First-principles data

CdCeCu [P-62m, hexagonal] by HSE06 → average DOS within approximately ±0.2 eV of the Fermi level 0.669 states/eV per atom, spin polarisation in the vicinity of the Fermi level 14.11 %, largest on-site spin moment 1.033 Bohr magnetons
Mo4Se6TeS [P1] by r2SCAN+D3(BJ) → average DOS within approximately ±0.4 eV of the Fermi level 0.252 states/eV per atom
FeTi<sub>2</sub> [I4/mmm, tetragonal] by PET-OMat-S (machine-learned potential) → lowest zone-center optical phonon frequency (negative if imaginary) 200.3 cm^-1
F<sub>6</sub>GaInMn [P312, trigonal] by B3LYP → largest on-site spin moment 4.617 Bohr magnetons
AlMnSc [Imma, orthorhombic] by MACE-MPA-0 (machine-learned potential) → lowest zone-center optical phonon frequency (negative if imaginary) 94.77 cm^-1
Cr<sub>2</sub>SSe<sub>2</sub> [R-3m, rhombohedral] by PBEsol+DMFT → largest long-lived d-shell local moment in the paramagnetic state 3.183 Bohr magnetons, largest instantaneous d-shell magnetic moment 3.400 Bohr magnetons
V7Mo2 [C2/m] by PET-OMat-S (machine-learned potential) → cell volume per atom 13.9 Å³ per atom
4Hc-tantalum(IV) selenide [P6<sub>3</sub>mc, hexagonal], +0.5% (0001) biaxial strain by HSE06+D3(BJ) → theoretical bandgap energy 0.00 eV [measured: unstrained TaSe2 (2H, P63/mmc): band gap 0 eV (a metal, no gap)]
C4H6S [C2/c] by SCAN+rVV10 → cell volume per atom 10.0 Å³ per atom
Sr4Ga2C [I41/amd] by PBEsol → average DOS within approximately ±0.4 eV of the Fermi level 0.916 states/eV per atom
Ta8NbV5 [Pm], -2% uniaxial strain along [100] by r2SCAN → cell volume per atom 16.4 Å³ per atom
LaBiH2I4 [C2/m] by SOGGA → direction-averaged hole mass m<sub>h</sub> (harmonic mean) 0.939 m_0
Ba<sub>3</sub>Ge<sub>3</sub>Pb<sub>2</sub>SbSr<sub>3</sub> [C2, monoclinic] by r2SCAN → average DOS within approximately ±0.4 eV of the Fermi level 0.491 states/eV per atom, G<sub>VRH</sub> 20.79 GPa, polycrystalline Young's modulus (Hill) 51.27 GPa, Poisson's ratio ν<sub>H</sub> in the Hill approximation 0.233, longitudinal sound velocity v<sub>l</sub> (polycrystalline) 3.245 km/s, polycrystalline transverse sound velocity 1.915 km/s
cubic silicon diphosphide by HSEsol → theoretical bandgap energy 0.00 eV [measured: SiP2 (phase not stated): band gap 2.0 eV]
LaO<sub>4</sub>Y<sub>2</sub> [Cmcm, orthorhombic], +1.5% (001) biaxial strain by MACE-MPA-0 (machine-learned potential) → cell volume per atom 15.4 Å³ per atom
Ga<sub>2</sub>Rh [P4/mmm, tetragonal], cell parameters taken from CoGa<sub>2</sub> by PBEsol → average DOS within approximately ±0.2 eV of the Fermi level 0.394 states/eV per atom, average v<sub>F</sub> 8.046 10⁵ m/s
AgBi<sub>2</sub>CuO<sub>4</sub> [P-6m2, hexagonal] by evGW0@r2SCAN → theoretical bandgap energy 1.12 eV
Ti2VS3Se3 [Cm] by rev-vdW-DF2 → average Ti-site bond length (6 nearest neighbors) 2.514 angstrom
Sn2Pb3Si3 [Amm2], +1.5% biaxial strain in the (001) plane by r2SCAN (remark: doubtful: the k-mesh, or the interpolation on it, may be too coarse) → average DOS within approximately ±0.2 eV of the Fermi level 0.127 states/eV per atom
Co9ZnGa2 [P4/mmm] by TM → largest on-site spin moment 1.570 Bohr magnetons
CoRh<sub>2</sub>W [Cmcm, orthorhombic] by MACE-MPA-0 (machine-learned potential) → lowest zone-center optical phonon frequency (negative if imaginary) 93.71 cm^-1
ordered Cd<sub>0.75</sub>Hg<sub>0.25</sub>Se [R3m, rhombohedral] by Stillinger-Weber (force field) → cell volume per atom 27.8 Å³ per atom
Ni3AgCuGa3 [Pmm2], +0.75% biaxial strain in the (100) plane by r2SCAN → theoretical bandgap energy 0.00 eV
AgAuIn2S4 [P2221] by PET-OMat-S+D3(BJ) (machine-learned potential) → ΔH<sub>f</sub> -0.41 eV per atom
Ga<sub>4</sub>O<sub>12</sub>ScY<sub>3</sub> [Pm, monoclinic], cell parameters taken from Y<sub>3</sub>ScAl<sub>4</sub>O<sub>12</sub> by HSE06+BSE → E<sub>B</sub> of the lowest-lying direct exciton 1.082 eV, photon energy of the first optically allowed exciton resonance 5.934 eV, RI at 589 nm (incl. excitons) 2.038
Co<sub>2</sub>Mo<sub>3</sub>NiSi<sub>3</sub> [P3m1, trigonal], uniaxially strained by -2% along [1-100] by HISS → theoretical bandgap energy 0.00 eV
CaGeIn<sub>2</sub>O<sub>6</sub> [R3, rhombohedral], R3-ordered, unlike-pair fraction 80% by PBEsol → energy per atom referenced to the R-3-ordered phase with 40% unlike pairs -17.65 meV atom⁻¹
Al<sub>4</sub>CuIr<sub>2</sub> [R-3m, rhombohedral], +0.5% (0001) biaxial strain by PET-OMAD-S (machine-learned potential) → cell volume per atom 14.6 Å³ per atom
C48H20Cl4 [P-1] by HSE06+D3(BJ) → theoretical bandgap energy 2.65 eV
Hf<sub>2</sub>MoPt [P4/mmm, tetragonal] by BEEF-vdW (remark: without LO-TO splitting) → highest Γ-point phonon frequency 195 cm^-1
CoS<sub>5</sub>Sb<sub>3</sub>Se<sub>3</sub> [Cm, monoclinic] by r2SCAN-L (remark: doubtful: it includes the strain energy of another functional's geometry) → ΔH<sub>f</sub> -0.22 eV per atom
Cu<sub>2</sub>Lu<sub>2</sub>S<sub>5</sub> [P4<sub>2</sub>/m, tetragonal] by PET-OMat-S (machine-learned potential) → cell volume per atom 19.5 Å³ per atom